First-principles data

Calculations on Zr6RuSi2 (space group P-62m) with DFT (LDA) yield an energy of formation of -0.62 eV/atom.
With DFT (PBEsol), we obtain for Hf2Ta2C3 (space group R3m) an energy of formation of -0.75 eV/atom.
Calculations on BaPt2As2 (space group I4/mmm) with DFT (r2SCAN) yield an energy of formation of -0.86 eV/atom.
With rev-vdW-DF2, we obtain for CaHgBr2 (space group R-3m) (remark: doubtful: it includes the strain energy of another functional's geometry) an energy of formation of -1.69 eV/atom.
Calculations on Hf4Pd (space group I4/mmm) with DFT (PBEsol) yield an energy of formation of -0.28 eV/atom.
Calculations on Ag4TiSiTe6 (space group Cm) with DFT (PBEsol) yield an energy of formation of -0.11 eV/atom.
Calculations on Rb2K2Mg4BiSb3 (space group I4mm) with r²SCAN+rVV10 (remark: doubtful: it includes the strain energy of another functional's geometry) yield an energy of formation of -0.69 eV/atom.
Calculations on Ta8Pb (space group I4/mmm) with SevenNet-0 (machine-learned potential) yield an energy of formation of 0.11 eV/atom.